Relaxed structures from a DFT study of Cl on C's site next to P on C's site in SiC (P63mc)

They can include metastable forms and reference structures, such as a clean host or a free molecule. Learned potentials proposed many of the starting structures, and made any amorphous part.

A periodic cell (C198ClPSi200, charge +1, net moment 1 μB), relaxed in HSE06:
400
Lattice="15.3638 0 0 -7.6819 13.3055 0 0 0 20.1123" pbc="T T T"
Si 6.145 0.001 -0.001
Si 9.218 0 -0.001
Si 7.681 2.662 -0.002
Si 6.146 5.325 -0.002
Si 4.611 7.986 -0.001
Si 7.681 7.985 0
Si 3.075 10.645 0
Si 6.146 10.644 0
Si 9.217 10.644 -0.001
C 6.144 0.001 1.883
C 9.218 0 1.882
C 1.538 2.657 1.873
C 4.611 2.662 1.878
C 7.68 2.662 1.883
C 10.75 2.658 1.873
C 13.825 2.657 1.874
C 0.002 5.324 1.871
C 3.08 5.326 1.869
C 6.146 5.324 1.883
C 9.213 5.325 1.878
C 12.284 5.323 1.868
C -1.539 7.988 1.873
C 1.541 7.987 1.874
C 4.611 7.985 1.885
C 7.681 7.984 1.886
C 10.751 7.985 1.88
C -3.077 10.647 1.88
C 0.002 10.647 1.878
C 3.074 10.645 1.884
C 6.146 10.644 1.886
C 9.217 10.644 1.885
C -4.61 13.303 1.88
C 4.609 13.302 1.88
C 7.681 13.299 1.875
Si 0 1.766 2.493
Si 3.078 1.77 2.499
Si 6.145 1.774 2.508
Si 9.215 1.773 2.506
Si 12.285 1.77 2.498
Si -1.542 4.436 2.481
Si 1.548 4.435 2.481
Si 4.611 4.435 2.504
Si 7.68 4.435 2.508
Si 10.745 4.431 2.49
Si -3.077 7.099 2.494
Si 0.003 7.105 2.487
Si 3.074 7.098 2.506
Si 6.145 7.097 2.512
Si 9.217 7.097 2.51
Si -4.61 9.758 2.51
Si -1.537 9.766 2.495
Si 1.537 9.759 2.507
Si 4.609 9.758 2.513
Si 7.681 9.757 2.513
Si -6.146 12.417 2.509
Si -3.074 12.419 2.508
Si -0.001 12.42 2.507
Si 3.072 12.418 2.51
Si 6.145 12.417 2.509
C -0.001 1.754 4.38
C 3.082 1.768 4.385
C 6.145 1.773 4.401
C 9.212 1.771 4.398
C 12.28 1.769 4.385
C -1.551 4.442 4.366
C 1.565 4.435 4.36
C 4.615 4.433 4.397
C 7.678 4.434 4.4
C 10.734 4.425 4.377
C -3.076 7.099 4.387
C 0.003 7.11 4.37
C 3.074 7.098 4.4
C 6.145 7.097 4.406
C 9.218 7.096 4.405
C -4.609 9.757 4.405
C -1.538 9.775 4.381
C 1.536 9.761 4.399
C 4.609 9.757 4.406
C 7.681 9.757 4.406
C -6.145 12.416 4.405
C -3.074 12.42 4.401
C -0.002 12.422 4.398
C 3.07 12.418 4.402
C 6.143 12.416 4.405
Si 0.02 5.314 4.933
Si 3.074 0 5.016
Si 6.145 0.001 5.019
Si 9.215 -0.001 5.018
Si 12.287 -0.001 5.016
Si -1.536 2.661 4.976
Si 1.537 2.659 4.975
Si 4.61 2.659 5.014
Si 7.679 2.66 5.018
Si 10.746 2.655 5.008
Si 3.083 5.322 5.006
Si 6.145 5.322 5.02
Si 9.211 5.319 5.015
Si 12.264 5.31 4.959
Si -4.609 7.984 5.021
Si -1.535 8.008 4.969
Si 1.537 7.987 5.014
Si 4.608 7.984 5.026
Si 7.681 7.983 5.025
Si -6.146 10.643 5.024
Si -3.074 10.649 5.018
Si 3.071 10.645 5.022
Si 6.144 10.643 5.025
Si 0 10.652 5.013
Si 7.681 13.3 5.016
C 12.261 5.3 6.847
C 0.033 5.367 6.826
C -0.001 0.003 6.918
C 6.144 0.001 6.909
C 9.213 -0.001 6.907
C 1.585 2.634 6.884
C 13.776 2.634 6.889
C 4.614 2.659 6.908
C 7.677 2.658 6.908
C 10.739 2.655 6.902
Si 0.001 3.541 6.919
C 3.079 5.317 6.9
C 6.146 5.321 6.909
C 9.213 5.318 6.906
C -4.606 7.981 6.917
C -1.537 8.018 6.853
C 1.538 7.99 6.907
C 4.608 7.983 6.915
C 7.683 7.983 6.913
C -6.145 10.643 6.914
C -3.071 10.648 6.907
C 3.07 10.646 6.909
C 6.146 10.644 6.913
C -0.002 10.653 6.898
C -4.606 13.303 6.909
C 4.602 13.301 6.909
Si -1.541 6.216 7.247
Si 1.546 0.879 7.528
Si 4.611 0.886 7.535
Si 7.678 0.886 7.537
Si 10.745 0.88 7.532
Si 13.815 0.875 7.528
Si 3.086 3.546 7.526
Si 6.147 3.548 7.534
Si 9.206 3.545 7.532
Si 12.266 3.535 7.513
Si 1.558 6.22 7.526
Si 4.614 6.21 7.539
Si 7.677 6.209 7.537
Si 10.743 6.205 7.527
Si -3.072 8.881 7.54
Si 0.006 8.886 7.527
Si 3.075 8.877 7.548
Si 6.145 8.869 7.542
Si 9.218 8.869 7.542
Si -4.607 11.529 7.535
Si -1.535 11.535 7.537
Si 1.535 11.533 7.536
Si 4.606 11.526 7.536
Si 7.681 11.527 7.54
C 1.547 0.858 9.436
C 4.611 0.886 9.434
C 7.678 0.887 9.433
C 10.738 0.864 9.432
C 13.813 0.851 9.434
Cl 0.002 3.532 9.439
C 3.099 3.547 9.435
C 9.197 3.545 9.431
C 12.223 3.49 9.434
C 6.15 3.551 9.431
P -1.588 6.161 9.39
C 1.672 6.24 9.401
C 4.633 6.21 9.433
C 7.668 6.211 9.431
C 10.701 6.201 9.432
C -3.083 8.914 9.44
C 0.021 8.935 9.418
C 3.083 8.892 9.439
C 6.15 8.871 9.434
C 9.221 8.868 9.434
C -4.614 11.533 9.43
C -1.539 11.543 9.434
C 1.543 11.542 9.431
C 4.61 11.522 9.43
C 7.683 11.529 9.434
Si 6.148 0.001 10.06
Si 10.682 2.611 10.067
Si 4.646 2.651 10.064
Si 7.671 2.655 10.059
Si 3.124 5.329 10.07
Si 6.149 5.326 10.06
Si 9.172 5.32 10.061
Si -4.605 7.992 10.062
Si 1.533 8.021 10.095
Si 4.61 7.99 10.058
Si 7.681 7.984 10.057
Si 3.075 10.648 10.059
Si 6.145 10.638 10.057
Si 9.219 10.639 10.057
Si -3.081 10.67 10.06
Si 0.011 10.682 10.058
Si -4.584 13.277 10.063
Si 1.523 13.296 10.06
Si 4.578 13.266 10.063
Si 7.683 13.285 10.071
Si 1.799 2.505 10.173
Si 13.563 2.493 10.172
Si 12.056 5.19 10.168
Si -1.504 8.171 10.154
Si 0.217 5.996 10.447
C 6.146 0.003 11.947
C 9.214 0.001 11.946
C 4.616 2.66 11.95
C 7.678 2.66 11.946
C 6.147 5.321 11.945
C 9.21 5.317 11.948
C 4.622 7.985 11.943
C 7.685 7.983 11.942
C 10.752 7.981 11.944
C -6.144 10.643 11.942
C 6.147 10.645 11.942
C -3.075 10.657 11.948
C 3.08 10.66 11.945
C -4.604 13.302 11.948
C 4.604 13.303 11.947
C 7.682 13.302 11.948
C 1.558 2.645 11.976
C 13.808 2.645 11.971
C 10.737 2.653 11.954
C 3.08 5.325 11.955
C 12.262 5.303 11.999
C -1.561 8.029 12.008
C 1.591 8.027 11.988
C 0.003 10.651 11.951
C 0.028 5.278 12.095
Si 0.003 1.758 12.589
Si 3.106 1.753 12.607
Si 6.15 1.772 12.582
Si 9.202 1.766 12.586
Si 12.256 1.753 12.608
Si -1.539 4.427 12.605
Si 1.568 4.423 12.628
Si 4.618 4.437 12.584
Si 7.674 4.433 12.581
Si 10.721 4.419 12.618
Si -3.083 7.113 12.594
Si 0.018 7.149 12.569
Si 3.091 7.114 12.593
Si 6.15 7.098 12.573
Si 9.215 7.096 12.575
Si -4.605 9.759 12.576
Si -1.542 9.79 12.612
Si 1.555 9.779 12.595
Si 4.608 9.758 12.574
Si 7.683 9.756 12.573
Si -6.141 12.411 12.579
Si -3.068 12.42 12.582
Si -0.001 12.421 12.581
Si 3.067 12.418 12.58
Si 6.141 12.411 12.579
C 0.001 1.777 14.468
C 3.079 1.77 14.481
C 6.146 1.774 14.469
C 9.214 1.773 14.472
C 12.285 1.772 14.481
C -1.542 4.433 14.48
C 1.554 4.428 14.497
C 4.613 4.434 14.471
C 7.68 4.434 14.468
C 10.743 4.429 14.49
C -3.073 7.096 14.477
C 0.003 7.118 14.478
C 3.078 7.095 14.479
C 6.147 7.097 14.464
C 9.219 7.095 14.465
C -4.607 9.758 14.465
C -1.536 9.774 14.489
C 1.537 9.772 14.481
C 4.609 9.759 14.465
C 7.682 9.758 14.463
C -6.145 12.419 14.466
C -3.073 12.421 14.47
C -0.001 12.424 14.47
C 3.072 12.422 14.469
C 6.145 12.42 14.465
Si 6.146 0.001 15.093
Si 9.216 0 15.093
Si -1.538 2.662 15.098
Si 1.542 2.659 15.104
Si 4.615 2.663 15.097
Si 7.679 2.662 15.093
Si 10.745 2.657 15.104
Si 0.005 5.337 15.086
Si 3.084 5.325 15.105
Si 6.147 5.325 15.09
Si 9.21 5.325 15.097
Si 12.286 5.323 15.099
Si -4.61 7.985 15.091
Si -1.532 7.991 15.096
Si 1.538 7.992 15.094
Si 4.612 7.985 15.091
Si 7.682 7.984 15.087
Si -6.145 10.642 15.087
Si -3.075 10.649 15.097
Si 3.074 10.648 15.093
Si 6.145 10.642 15.087
Si 0.003 10.654 15.102
Si -4.607 13.301 15.097
Si 4.607 13.3 15.096
Si 7.682 13.303 15.09
C 0 0 16.971
C 3.072 -0.001 16.976
C 6.145 0.001 16.975
C 9.218 0.001 16.975
C 12.291 -0.001 16.975
C -1.537 2.66 16.975
C 1.537 2.658 16.979
C 4.61 2.662 16.976
C 7.681 2.662 16.974
C 10.752 2.659 16.98
C 0.001 5.325 16.97
C 3.078 5.324 16.982
C 6.146 5.324 16.972
C 9.215 5.324 16.976
C 12.289 5.323 16.977
C -4.611 7.985 16.972
C -1.539 7.988 16.978
C 1.541 7.988 16.977
C 4.612 7.986 16.973
C 7.682 7.985 16.97
C -6.146 10.645 16.97
C -3.076 10.647 16.977
C 0.001 10.649 16.981
C 3.076 10.647 16.975
C 6.146 10.645 16.97
Si 1.536 0.884 17.603
Si 4.609 0.887 17.603
Si 7.681 0.888 17.603
Si 10.754 0.884 17.604
Si 13.827 0.885 17.601
Si 3.074 3.549 17.604
Si 9.215 3.55 17.603
Si 12.29 3.548 17.602
Si 0 3.551 17.599
Si 6.146 3.551 17.603
Si -1.536 6.212 17.599
Si 1.538 6.213 17.6
Si 4.613 6.214 17.603
Si 7.68 6.213 17.602
Si 10.752 6.212 17.601
Si -3.075 8.873 17.602
Si 0.001 8.873 17.602
Si 3.076 8.873 17.602
Si 6.147 8.872 17.601
Si 9.217 8.871 17.6
Si -4.612 11.531 17.603
Si -1.537 11.533 17.605
Si 1.538 11.532 17.605
Si 4.611 11.53 17.603
Si 7.682 11.53 17.599
C 1.535 0.884 19.489
C 4.608 0.887 19.491
C 7.681 0.888 19.492
C 10.755 0.885 19.491
C 13.827 0.885 19.488
C 0 3.548 19.486
C 3.073 3.548 19.49
C 9.216 3.55 19.49
C 12.29 3.547 19.488
C 6.146 3.55 19.491
C -1.537 6.211 19.486
C 1.538 6.211 19.487
C 4.613 6.213 19.489
C 7.68 6.212 19.49
C 10.751 6.212 19.487
C -3.076 8.872 19.49
C 0.001 8.872 19.49
C 3.076 8.873 19.491
C 6.147 8.872 19.491
C 9.216 8.872 19.49
C -4.612 11.531 19.49
C -1.538 11.533 19.492
C 1.539 11.533 19.492
C 4.611 11.531 19.491
C 7.681 11.529 19.488
Si 1.537 2.659 20.103
Si 4.61 2.662 20.108
Si 10.752 2.66 20.104
Si 13.827 2.659 20.103
Si 0.001 5.324 20.101
Si 3.077 5.326 20.102
Si 9.215 5.325 20.107
Si 12.288 5.324 20.099
Si -1.538 7.986 20.102
Si 1.54 7.986 20.104
Si 10.752 7.986 20.108
Si -3.076 10.646 20.108
Si 0.001 10.646 20.108
Si -4.61 13.304 20.109
Si 4.609 13.303 20.109
Si 7.681 13.301 20.106

A periodic cell (C198ClPSi200), relaxed in HSE06:
400
Lattice="15.3638 0 0 -7.6819 13.3055 0 0 0 20.1123" pbc="T T T"
Si 6.145 0 -0.001
Si 7.682 2.663 -0.002
Si 7.682 7.984 -0.001
Si -3.073 10.644 -0.002
Si 0 10.644 -0.001
Si 3.074 10.643 -0.002
C 6.146 0 1.882
C 9.219 0 1.882
C -1.536 2.661 1.872
C 1.548 2.665 1.861
C 4.615 2.665 1.875
C 7.682 2.663 1.883
C 10.747 2.666 1.868
C 0.009 5.33 1.861
C 3.09 5.332 1.856
C 6.15 5.325 1.883
C 9.219 5.324 1.882
C 12.282 5.332 1.857
C -4.61 7.985 1.881
C -1.537 7.986 1.875
C 1.542 7.987 1.875
C 4.614 7.986 1.883
C 7.684 7.984 1.885
C -6.145 10.642 1.881
C -3.072 10.645 1.883
C 0.001 10.645 1.882
C 3.075 10.644 1.883
C 6.148 10.643 1.882
C -4.607 13.303 1.875
C 4.61 13.297 1.868
C 7.685 13.293 1.857
Si 0.018 1.758 2.464
Si 3.083 1.773 2.501
Si 6.147 1.775 2.509
Si 9.217 1.775 2.508
Si 12.274 1.764 2.478
Si 1.558 4.448 2.476
Si 4.613 4.438 2.506
Si 7.684 4.437 2.512
Si 10.756 4.437 2.503
Si -1.541 4.459 2.464
Si -3.072 7.1 2.503
Si 0.004 7.106 2.501
Si 3.077 7.098 2.506
Si 6.148 7.098 2.513
Si 9.219 7.097 2.513
Si -4.608 9.758 2.509
Si -1.535 9.758 2.51
Si 1.538 9.758 2.509
Si 4.611 9.758 2.512
Si 7.683 9.758 2.513
Si -6.142 12.417 2.503
Si -3.072 12.419 2.51
Si 0 12.418 2.51
Si 3.073 12.417 2.508
Si 6.148 12.418 2.503
C 0.026 1.734 4.335
C -1.558 4.478 4.335
C 1.592 4.467 4.341
C 3.083 1.772 4.379
C 6.149 1.773 4.4
C 9.217 1.774 4.4
C 12.271 1.762 4.353
C 4.621 4.437 4.401
C 7.685 4.436 4.406
C 10.753 4.437 4.4
C -3.074 7.104 4.397
C 0.003 7.106 4.379
C 3.08 7.106 4.401
C 6.148 7.098 4.406
C 9.22 7.097 4.406
C -4.607 9.759 4.401
C -1.536 9.759 4.401
C 1.537 9.76 4.4
C 4.612 9.76 4.406
C 7.683 9.758 4.406
C -6.139 12.414 4.397
C -3.072 12.418 4.401
C -0.001 12.418 4.4
C 3.072 12.417 4.4
C 6.147 12.416 4.4
Si -1.504 2.68 4.804
Si 3.076 0.008 5.015
Si 6.146 0 5.021
Si 9.217 -0.001 5.019
Si 1.521 2.691 4.98
Si 4.61 2.659 5.014
Si 7.681 2.66 5.022
Si 10.753 2.662 5.013
Si -3.079 5.333 5.006
Si 0.019 5.294 4.98
Si 3.089 5.332 5.009
Si 6.151 5.322 5.025
Si 9.218 5.322 5.028
Si -4.608 7.988 5.021
Si -1.528 7.982 5.015
Si 1.535 7.985 5.014
Si 4.612 7.988 5.025
Si 7.683 7.984 5.027
Si -6.141 10.643 5.021
Si -3.071 10.646 5.021
Si 0 10.645 5.021
Si 3.071 10.644 5.022
Si 6.145 10.644 5.028
Si -7.676 13.295 5.006
Si 4.609 13.303 5.013
Si 0.213 3.671 6.775
C 1.679 2.611 6.894
C 4.638 2.658 6.908
C 7.667 2.656 6.909
C 10.694 2.659 6.911
C 3.077 5.324 6.916
C 6.147 5.323 6.914
C 9.214 5.324 6.919
C -3.097 5.374 6.909
C 0.028 5.471 6.894
C -4.615 8 6.91
C -1.541 7.996 6.91
C 1.548 8.01 6.908
C 4.611 7.984 6.914
C 7.682 7.984 6.915
C -6.134 10.631 6.91
C -3.071 10.646 6.91
C -0.003 10.646 6.91
C 3.061 10.634 6.909
C 6.145 10.639 6.919
C -7.649 13.259 6.909
C -4.6 13.295 6.91
C -1.536 13.302 6.91
C 1.529 13.301 6.903
C 4.577 13.254 6.911
P 13.766 2.626 6.956
Si 1.56 0.877 7.541
Si 4.614 0.886 7.536
Si 7.678 0.883 7.541
Si 3.126 3.541 7.536
Si 6.153 3.548 7.538
Si -1.533 6.234 7.541
Si 4.616 6.213 7.541
Si 7.679 6.212 7.545
Si 10.732 6.247 7.545
Si 1.557 6.259 7.536
Si -3.075 8.879 7.535
Si 0.001 8.875 7.536
Si 3.076 8.877 7.538
Si 6.146 8.866 7.545
Si 9.217 8.87 7.543
Si -4.603 11.525 7.535
Si -1.536 11.532 7.538
Si 1.531 11.53 7.541
Si 7.704 11.493 7.545
Si 13.825 0.615 7.642
Si 10.737 0.877 7.553
Si 9.173 3.544 7.554
Si 12.055 3.682 7.642
Si 4.583 11.494 7.554
C 1.543 0.865 9.447
C 4.61 0.884 9.436
C 7.67 0.884 9.435
C 10.714 0.864 9.428
C 9.198 3.539 9.446
C 3.113 3.557 9.442
C 6.153 3.551 9.433
C -1.552 6.226 9.447
C 1.564 6.239 9.442
C 4.614 6.212 9.436
C 7.682 6.211 9.436
C 10.746 6.221 9.44
C -3.082 8.875 9.433
C -0.002 8.872 9.436
C 3.079 8.876 9.433
C 6.147 8.869 9.436
C 9.216 8.869 9.436
C -4.609 11.521 9.433
C -1.54 11.529 9.434
C 1.528 11.523 9.435
C 4.591 11.519 9.446
C 7.688 11.518 9.44
C 13.835 0.778 9.473
Cl 0.008 3.553 9.46
C 12.2 3.61 9.473
Si 12.244 0.006 10.123
Si 10.736 2.617 10.123
Si 4.652 2.654 10.066
Si 7.679 2.657 10.063
Si 3.093 5.334 10.075
Si 6.152 5.323 10.058
Si 9.212 5.313 10.061
Si 12.267 5.344 10.098
Si -1.55 8.018 10.066
Si 1.551 8.024 10.066
Si 4.613 7.988 10.058
Si 7.681 7.983 10.059
Si 10.746 7.988 10.063
Si -3.073 10.644 10.058
Si -0.003 10.648 10.059
Si 3.068 10.644 10.063
Si 6.135 10.644 10.061
Si 9.218 10.635 10.063
Si -4.586 13.277 10.066
Si -1.535 13.301 10.059
Si 1.517 13.294 10.059
Si 7.689 13.274 10.098
Si 1.793 2.524 10.167
Si 0.01 5.613 10.167
Si 13.225 2.313 10.318
C 7.668 2.656 11.949
C 6.146 5.321 11.944
C 9.213 5.327 11.946
C -4.611 7.985 11.948
C 4.608 7.984 11.944
C 7.681 7.983 11.943
C -6.145 10.642 11.948
C -3.075 10.643 11.945
C -0.006 10.643 11.946
C 3.061 10.635 11.949
C 6.147 10.638 11.946
C -1.541 13.301 11.946
C -1.516 2.673 12.016
C 1.56 2.651 11.974
C 4.614 2.657 11.95
C 10.696 2.672 11.996
C 0.003 5.348 11.974
C 3.077 5.324 11.951
C 12.285 5.328 11.968
C -1.542 7.99 11.951
C 1.535 7.99 11.95
C 4.59 13.249 11.996
C -4.606 13.297 11.951
C 1.528 13.301 11.951
C 7.684 13.298 11.968
Si 12.254 1.753 12.532
Si -0.003 1.769 12.59
Si 3.102 1.755 12.604
Si 6.147 1.768 12.58
Si 9.194 1.771 12.597
Si -1.542 4.435 12.59
Si 1.547 4.441 12.585
Si 4.617 4.434 12.578
Si 7.683 4.43 12.574
Si 10.734 4.432 12.592
Si -3.079 7.102 12.587
Si -0.002 7.131 12.604
Si 3.076 7.104 12.578
Si 6.146 7.096 12.572
Si 9.214 7.096 12.573
Si -4.611 9.756 12.577
Si -1.54 9.764 12.58
Si 1.532 9.762 12.58
Si 4.605 9.761 12.574
Si 7.68 9.754 12.573
Si -6.143 12.41 12.587
Si -3.069 12.412 12.58
Si -0.004 12.416 12.577
Si 3.058 12.399 12.597
Si 6.133 12.402 12.592
C 0.002 1.77 14.472
C 3.077 1.77 14.479
C 6.143 1.771 14.469
C 9.205 1.765 14.482
C 12.275 1.765 14.462
C -1.539 4.439 14.472
C 1.534 4.434 14.465
C 4.609 4.433 14.466
C 7.681 4.432 14.465
C 10.752 4.437 14.477
C -3.074 7.1 14.472
C -0.002 7.102 14.479
C 3.071 7.097 14.466
C 6.144 7.095 14.463
C 9.216 7.096 14.464
C -4.61 9.757 14.466
C -1.539 9.758 14.468
C 1.532 9.757 14.469
C 4.606 9.758 14.465
C 7.681 9.756 14.464
C -6.143 12.415 14.472
C -3.074 12.416 14.468
C -0.006 12.415 14.468
C 3.058 12.411 14.482
C 6.145 12.415 14.477
Si 12.282 0.001 15.085
Si 1.534 2.657 15.09
Si 4.614 2.66 15.093
Si 7.678 2.658 15.092
Si 10.752 2.653 15.085
Si 13.812 2.652 15.075
Si -0.005 5.322 15.09
Si 3.074 5.323 15.086
Si 6.148 5.322 15.085
Si 9.216 5.321 15.088
Si 12.287 5.323 15.091
Si -1.542 7.988 15.094
Si 1.538 7.988 15.093
Si 4.61 7.985 15.085
Si 7.681 7.983 15.085
Si 10.751 7.984 15.087
Si -3.075 10.643 15.089
Si -0.003 10.644 15.09
Si 3.069 10.643 15.092
Si 6.143 10.643 15.088
Si 9.217 10.641 15.087
Si -4.608 13.298 15.094
Si -1.538 13.303 15.09
Si 1.528 13.301 15.098
Si 7.681 13.301 15.091
C 6.144 -0.001 16.973
C 1.537 2.661 16.969
C 4.611 2.661 16.972
C 7.678 2.661 16.974
C 10.75 2.66 16.972
C 13.825 2.66 16.964
C -3.075 5.323 16.973
C 0 5.323 16.969
C 3.074 5.323 16.966
C 6.146 5.322 16.968
C 9.215 5.323 16.97
C -1.538 7.985 16.974
C 1.537 7.985 16.972
C 4.609 7.984 16.968
C 7.681 7.983 16.97
C 10.752 7.984 16.97
C -3.074 10.644 16.972
C -0.001 10.644 16.973
C 3.071 10.641 16.974
C 6.144 10.641 16.97
C 9.218 10.642 16.97
C -7.682 13.303 16.973
C -4.608 13.303 16.974
C 1.532 13.303 16.979
C 4.606 13.302 16.972
Si 1.536 0.885 17.596
Si 4.61 0.887 17.601
Si 7.68 0.887 17.603
Si 10.753 0.886 17.599
Si 13.824 0.886 17.593
Si -0.003 3.546 17.592
Si 3.074 3.549 17.595
Si 6.146 3.55 17.601
Si 9.216 3.549 17.598
Si 12.288 3.546 17.593
Si -1.538 6.21 17.596
Si 1.538 6.21 17.595
Si 4.613 6.211 17.594
Si 7.681 6.21 17.599
Si 10.751 6.21 17.596
Si -3.076 8.87 17.6
Si 0 8.871 17.601
Si 3.075 8.87 17.601
Si 6.146 8.869 17.599
Si 9.216 8.869 17.599
Si -4.61 11.529 17.6
Si -1.537 11.531 17.601
Si 1.536 11.53 17.603
Si 4.608 11.529 17.598
Si 7.681 11.527 17.596
C 1.538 0.886 19.482
C 4.61 0.888 19.489
C 7.681 0.888 19.492
C 10.754 0.886 19.488
C 13.827 0.885 19.482
C 0.001 3.549 19.48
C 12.29 3.549 19.482
C 3.078 3.551 19.48
C 6.147 3.551 19.489
C 9.215 3.551 19.486
C -1.536 6.211 19.482
C 1.541 6.212 19.48
C 4.617 6.214 19.48
C 7.682 6.211 19.489
C 10.749 6.213 19.482
C -3.074 8.871 19.488
C 0.001 8.871 19.489
C 3.076 8.87 19.489
C 6.147 8.87 19.489
C 9.218 8.87 19.489
C -4.609 11.53 19.488
C -1.537 11.531 19.491
C 1.537 11.53 19.492
C 4.61 11.527 19.486
C 7.682 11.525 19.482
Si 3.073 -0.001 20.106
Si 9.218 0 20.11
Si -1.537 2.661 20.098
Si 1.542 2.663 20.095
Si 4.612 2.664 20.106
Si 10.751 2.663 20.1
Si 0.004 5.326 20.095
Si 3.082 5.328 20.094
Si 6.148 5.325 20.109
Si 9.217 5.324 20.108
Si 12.285 5.326 20.093
Si -4.611 7.984 20.108
Si -1.537 7.984 20.106
Si 1.54 7.984 20.106
Si 4.612 7.984 20.109
Si -6.146 10.643 20.108
Si 6.146 10.643 20.108
Si 4.609 13.301 20.1
Si 7.683 13.299 20.093
